Calculated properties

crystal & symmetry & method & result \\
\hline
strontium gold carbide (Sr$_2$AuC) & No. 63 & LDA & enthalpy of formation 0.2 eV/atom \\
cesium lanthanum titanium selenide (CsLaTi$_2$Se$_6$) & No. 187 & r²SCAN & calculated VBM–CBM gap 0.0 eV \\
hexagonal Mg$_2$Ni & - & PBEsol & DOS within ~0.4 eV of E$_F$ 0.501 states/eV per atom \\
K$_2$HgSiSe$_4$ & No. 82 & PET-MAD-S 1.6 (machine-learned potential) & volume per atom 30 Å³/atom \\